DFT results

When KAgO2 (space group Cmcm) is calculated with MACE-MPA-0 (machine-learned potential), the formation energy from the elements is -0.82 eV per atom.
When Al1 B6 Nb2 (space group P6/mmm) is calculated with r2SCAN meta-GGA, the density is 5.726 g cm⁻³, the mean NN distance is 1.968 Å, the cell parameter a is 5.284 Å, the unit cell dimension c is 3.331 Å and the average distance from the Al site to its 12 nearest neighbors is 2.409 Å.
We ran LDA (VWN) on rock-salt tantalum carbide (space group Fm-3m) (-1.5% biaxial strain in the (110) plane, other dimensions held) and found that its mean density of states in a window of roughly ±0.2 eV centred on EF is 0.307 states/eV per atom and its mean Fermi velocity ⟨vF⟩ is 9.554 10⁵ m/s.
We ran PET-OMAD-S+D3(BJ) (machine-learned potential) on Hf1 O3 Zn1 (space group R3c) and found that its K0 is 186 GPa.
When RuIrGe2 (space group P4/mmm) is calculated with HSE06 hybrid DFT, the volume per atom is 13.9 A^3/atom.
We ran r2SCAN meta-GGA on Sc2SeS (space group R-3m) and found that its phonon resistivity ρph perpendicular to c at room temperature is 38.10 micro-ohm cm, its phonon contribution to the c-axis resistivity at room temperature is 99.56 micro-ohm cm, its EPC constant λ is 0.510 and its electron mean free path at room temperature is 3.804 nm.
We ran HSE06 hybrid DFT on rock-salt barium oxide (+1.6% uniaxial strain along [001]) and found that its calculated lowest direct band-gap energy E_dir is 3.266 eV, its elastic strain energy is 1.535 meV per atom and its tension-positive uniaxial stress is 1.413 GPa. In experiments on unstrained BaO (NaCl type, Fm-3m), the smallest direct gap is 3.98 eV (single crystal, 2 K, direct gap at X point).
When silica (space group P6₃22) (+2.4% uniaxial strain along [0001], other dimensions held) is calculated with AM05, the lowest q = 0 optical phonon frequency ν_opt (minus sign if imaginary) is 25.28 cm⁻¹.